Computed values

## Ni<sub>6</sub>CoSb (P-6m2, hexagonal)
DFT (LDA) results
formation energy: -0.04 eV/atom